near-interface interstitial H atom in the Al2O3-on-In0.5Ga0.5As(110) stack, 0.1 Å into the In0.5Ga0.5As from interface 2, the lower (110) face of In0.5Ga0.5As against Al2O3, bonded to 1 As at charge +1, bonded to 1 Ga at charge -1; TASK (remark: one site in one model; shallow levels aren't counted; its depth differs with its charge); stable charge state at the VBM of In0.5Ga0.5As: 1 e; lowest-energy charge state with the Fermi level at the In0.5Ga0.5As CBM: -1 e
V_P near the interface of pseudomorphic In0.5Ga0.5As on InP(001), 2.3 Å into the InP from interface 1; HISS (remark: one site in one model; shallow levels aren't counted); stable charge state at the VBM of In0.5Ga0.5As: 1 e; lowest-energy charge state with the Fermi level at the In0.5Ga0.5As CBM: -1 e